DFT results

| Compound | Space group | Method | Computed band gap [eV] |
|---|---|---|---|
| Ir₆RuTi | P4/mmm, no. 123 | r²SCAN | 0.0 |